Simulation summary

crystal & symmetry & system & functional & remark & result \\
\hline
Ta₃RuV₂N₆ & P6̄, #174 & - & HSE & - & V/N 10.4 A^3/atom \\
TlZnRhI6 & P312 & on the lattice of TlCdRhI6 & revPBE0 & without LO-TO splitting & highest-frequency Γ mode without LO–TO splitting 198 1/cm \\